{"formula": "AlAs", "sg": "F4̄3m, No. 216", "case": "Cd substituting for Al at the (110) antiphase boundary, after a lateral shift from the ideal structure, charge state -1", "xc": "HSE06 on r²SCAN geometries", "remark": "not checked against measurements; the reference site may not be converged", "ΔE_seg (site adjacent to the fault plane, nearest position, negative = segregation favored) [eV]": 0.131, "ΔE_seg (most favorable site near the fault, negative = segregation favored) [eV]": -0.110}
{"formula": "amorphous InGaZnO4", "case": "reaction In-O + H2O → In-OH + H-O of one molecule with one In-O bond, at one 2.13 Å bond picked for a low transition state, with the attacked In bonded to 5 O, and the leaving O to 1 Ga and 2 In at angles of 94° and 120° to the bond, with the molecule beside it, before it reacts", "xc": "r²SCAN+rVV10", "remark": "a learned potential made the glass; other bonds change too", "separation between the In under attack and the departing O [Å]": 2.18, "In–O_mol distance at the attacked In [Å]": 3.46, "internuclear distance r from the transferred H to the O of the attacking molecule [Å]": 1.00, "O(leaving)–H(transferred) distance [Å]": 3.14}
{"formula": "stack of ZrO₂ (monoclinic, (010) orientation) between TiN(001) electrodes with its oxygen content raised by 5.5 atoms/nm²", "case": "N atom (bonded to 5 Ti at 2.01 to 2.40 Å and 1 La at 3.01 Å; bonded to the added La; in the electrode's outer plane) at La on Zr's site (2.8 Å into the monoclinic ZrO2(010) from the electrode's outer plane) in a stack", "xc": "DFT-r2SCAN", "remark": "one small model of the interface; includes a wider rearrangement of the stack", "nitrogen net charge from Bader partitioning of the ground-state density [e]": -1.65}
{"formula": "Ruddlesden-Popper Ca2SnO4", "case": "stress-free, space group Pbca, the ideal Ruddlesden-Popper cell's axes a ≤ b, single domain at 0 K and fixed strain", "xc": "DFT (LDA)", "smallest principal value of the zero-frequency dielectric tensor": 11.6, "intermediate principal value of the static permittivity tensor": 12.8, "maximum principal static relative permittivity": 13.5}
{"formula": "non-crystalline In–Ga–Zn oxide with [In]:[Ga]:[Zn] = 1:1:2", "case": "Ga atom (bonded to 4 O; 2.80 Å from the defect) at interstitial H (charge -1; as a hydroxyl; nearest metals Zn at 2.3 Å, Zn at 2.3 Å, Ga at 2.5 Å, Ga at 2.8 Å and In at 3.0 Å)", "xc": "DFT-r2SCAN", "remark": "such values missed their lab check; a learned potential made the glass; metals trap two of the electrons, and in HSE06 such forms are almost never as stable as charge +1", "⁷¹Ga quadrupole coupling C_Q (eQV_zz/h) [MHz]": 14.2, "asymmetry parameter η of the electric field gradient tensor": 0.34}
{"formula": "CH₃C(C)CC(CH)CH₃* → CH₃C(C)CCCH₃* + CH* on Ru(101̄1)", "xc": "harmonic transition-state theory on RPBE//rev-vdW-DF2", "log10(k1/s⁻¹), forward step, T = 200 °C": 6.2, "log10(k1/s⁻¹), forward step, T = 300 °C": 7.4, "log10(k1/s⁻¹), forward step, T = 400 °C": 8.2, "log₁₀(k_−1/s⁻¹), reverse step, per site with θ = 1 for each reacting adsorbate, T = 300 °C": -0.5}
{"formula": "SiO₂(101) (α-cristobalite) with 4.9 F nm⁻²", "case": "ligand transfer F* + AlCl3 → Cl* + AlFCl2, which hands Cl to a top Si atom (originally bonded to 3 O and 1 F), in-plane supercell area: 1.63 nm2", "xc": "r²SCAN+rVV10", "remark": "this method missed its lab check on barriers; a higher saddle may lie on the way", "reaction barrier with respect to the adsorbed reactant [eV]": 0.89, "TS energy relative to separated reactants [eV]": 0.18, "reverse activation energy from the adsorbed products [eV]": 0.70, "overall activation energy with desorption included, taken as the largest climb from any state to a later one [eV]": 1.02}
{"formula": "GaAs", "sg": "F4̄3m, No. 216", "case": "Cu_Ga substitutional defect at a 90° Shockley partial with As core, Burgers vector 1/6⟨112⟩, line along ⟨110⟩, glide plane (111), core structure: glide set, with the double-period reconstruction, one defect per 16.0 Å of line", "xc": "DFT-r2SCAN", "remark": "this method missed its lab check in Si; includes the potential of a charged line, which depends on the cell", "dislocation binding energy of the defect with charge -2, positive if attractive [eV]": 1.11}
{"formula": "gas-phase DEA channel MoF₂(OH) + e⁻ → MoF₂ + OH⁻", "xc": "PBE0-D3(BJ)//ωB97X-D3(BJ)", "remark": "not checked against measurements", "minimum energy thermochemically required for the reaction at 0 K [eV]": 2.77}
{"formula": "unsupported 6-cation-layer (100) slab cleaved from ferroelectric o-HfO₂ (Pca21)", "case": "c as the polar axis, 2 surface oxygen exchanged one-for-one for NH on each side per 25 Å² cell", "xc": "one-shot HSE06 on r²SCAN+rVV10 orbitals and geometries", "remark": "not checked against measurements; sensitive to the arrangement of H; the k-mesh can miss a band edge", "VBM depth below the mean vacuum level of the two faces [eV]": 6.01, "depth of the conduction band minimum below the vacuum level, averaged over both faces [eV]": 1.58, "theoretical band-gap energy (counting any surface states) [eV]": 4.44}
{"formula": "aqueous half-reaction [Cu(OH)2(H2O)3] + H⁺ + e⁻ ⇌ [Cu(OH)(H2O)] + 3 H2O", "xc": "ωB97M-V/SMD//B3LYP-D4 with 12 explicit outer waters", "remark": "the method's mean absolute error on like measurements is 0.19 V", "standard reduction potential vs. SHE [V]": 0.56}
{"formula": "antipolar Pbca Hf₀.₅Zr₀.₅O₂ co-doped with 6.25% La and 6.25% Y on the cation sublattice and charge-compensated by 3.12% vacancies on the O sublattice", "case": "zero stress, one Hf₁₄Zr₁₄La₂Y₂O₆₂ special quasirandom structure (SQS)", "xc": "r²SCAN+rVV10", "cell volume normalised by the number of cation sites [Å^3]": 34.37}
{"formula": "face-centred cubic Rh(111) / B / face-centred cubic Rh(111) stack with B at 12.4 × 10¹⁴ cm⁻²", "case": "layers listed bottom-up, with close-packed rows aligned and the two leads in twin orientation", "xc": "RPBE", "remark": "the same calculation in r2SCAN missed its lab check; an idealized interface", "work of separation for the easiest cleavage plane [J m-2]": 3.25}
{"formula": "hydrogen interstitial defect in a-In-Zn-O, In/Zn = 1/1", "case": "averaged across samples", "xc": "DFT-HSE06", "remark": "a learned potential made the glass; not checked against measurements; the RPA puts such levels lower in energy", "+1/-1 charge-state transition level measured downward from the CBM (each charge at its preferred site, non-hydride configurations excluded at -1) [eV]": -1.12}
{"formula": "gas-phase dissociative electron attachment e⁻ + ZrCl2(OMe)2 → ZrCl2(OMe) + OCH3⁻", "xc": "B2GP-PLYP-D3(BJ)//ωB97X-D3(BJ)", "remark": "not checked against measurements", "minimum energy thermochemically required for the reaction at 0 K [eV]": 3.53}
{"formula": "the first transition state in the aqueous cleavage of the Si-O bond of Si(OSiH3)2(OH)-OSiH3 (a cluster model of SiO2) by water (helped by acetic acid)", "case": "3 further explicit waters, etchant at 1 mol/L, associative path; at this point: Si-O forms", "xc": "ωB97M-V/SMD//B3LYP-D4", "Si–O(leaving group) Wiberg bond index": 0.60, "charge of the central Si in Knizia's intrinsic atomic orbital scheme [e]": 1.88, "intrinsic atomic orbital (IAO) charge of the departing oxygen [e]": -1.00, "Si-O WBO (bond being formed)": 0.23}
{"formula": "a-Ga-Zn-O (cation ratio Ga:Zn = 5:1)", "case": "Zn atom (neighbours O at 1.92, 1.97, 2.03, 2.10 and 2.37 Å; nearest metal Zn at 3.00 Å; 4.25 Å from the defect) at an O vacancy holding two H (charge +1; as unbonded H and H on metal; the missing O was bonded to 3 Ga; nearest metals Ga at 1.7 Å, Ga at 2.1 Å, Ga at 2.5 Å, Ga at 3.0 Å and Ga at 3.4 Å)", "xc": "DFT-r2SCAN", "remark": "a learned potential made the glass; the isotropic part lacks core polarization; this form is never the stable one in HSE06", "isotropic ⁶⁷Zn hyperfine coupling constant [MHz]": 5.9, "⁶⁷Zn hyperfine coupling Axx (smallest-magnitude principal value) [MHz]": 5.2, "principal ⁶⁷Zn HFCC (middle in magnitude) [MHz]": 5.5, "largest-magnitude principal value of the ⁶⁷Zn hyperfine tensor [MHz]": 6.9}
{"formula": "4H-SiC", "sg": "P63mc", "case": "P on C's site next to a vacancy of Si, on the hexagonal site of C and the quasi-cubic site of Si, net spin 1 μB at charge -2 and 0 μB at charge -3, in a metastable form at charge -3", "xc": "HISS", "remark": "the same atoms are lower as another defect; this method missed its lab check", "charge-state transition level (2−/3−) referenced to the VBM [eV]": 3.08, "charge-state transition level (2−/3−) under the CBM [eV]": 0.60}
{"formula": "Rh single atom + V_S(top) + V_S(bottom), same column, in free-standing 1H-WS₂ monolayer", "xc": "RPBE on r²SCAN+rVV10 geometries", "remark": "not checked against measurements", "energy barrier for passing through the monolayer from the landing site [eV]": 3.67}
{"formula": "YMgTl", "sg": "P6̄2m, No. 189", "case": "r2SCAN-optimized geometry", "xc": "DFT-HSE06", "product of bulk resistivity and electron mean free path for current along a, with constant mean free path [×10⁻¹⁶ Ω m²]": 190, "ρ₀λ product along c (constant mean free path approximation) [×10⁻¹⁶ Ω m²]": 68.6, "ratio λ/⟨σ⟩ of mean free path to direction-averaged conductivity (constant λ) [×10⁻¹⁶ Ω m²]": 120}
{"formula": "RuAl", "sg": "Pm3̄m, No. 221", "case": "interstitial boron atom, ground-state configuration, B adjacent to 2 Al and 4 Ru", "xc": "DFT-r2SCAN", "lowest of the three local vibrational mode energies of B (host atoms fixed) [meV]": 74, "B vibrational energy ħω (middle of three modes, frozen host lattice) [meV]": 74, "energy of the highest of the three local vibrational modes of B in a frozen host lattice [meV]": 112}
{"formula": "amorphous In-Ga-Zn oxide (In:Ga:Zn = 1:3:2)", "case": "O atom (neighbours Ga at 1.92 Å (which has 4 O), In at 2.17 Å (5 O), In at 2.22 Å (6 O), In at 2.47 Å (6 O)), defect-free, quenched sample 1, 1 eV broadening, energy scale calibrated to ZnO's measured peak", "xc": "r²SCAN with a full core hole", "remark": "not checked against measurements; a learned potential made the glass", "X-ray absorption cross-section σ at O K-edge peak 1 of 3 [Mb]": 1.23, "O K-edge absorption cross section at the 2nd of 3 peaks [Mb]": 0.71, "O K-edge XAS peak height (absolute cross section, 3rd of 3 peaks) [Mb]": 0.63}
{"formula": "near-interface Si dangling bond backed by three O, SiO₂ on Si(110)", "case": "at a depth of 4.3 Å in amorphous SiO₂ from interface 2", "xc": "DFT-HSE06", "remark": "one site in one model; this method missed its lab check; includes rebonding", "configuration-coordinate difference ΔQ between the +1 and 0 charge states [amu^½ Å]": 13.8}
{"formula": "one adsorbed Ir atom at a B-type step (triangular microfacet) of Ir(111) with an alternating Ir–Zn step edge", "xc": "r²SCAN+rVV10", "remark": "this method missed its lab check on barriers; the adatom is metastable, as it's lower once it enters or rearranges the surface; the added element's arrangement is assumed", "activation energy for adatom hopping on the upper terrace [eV]": 0.403, "Ed for hopping along the lower side of the step edge [eV]": 0.722, "Ea for step descent by hopping (initial state at the upper step edge) [eV]": 1.125, "ESB for a descending hop (descent transition state relative to terrace transition state) [eV]": 0.518}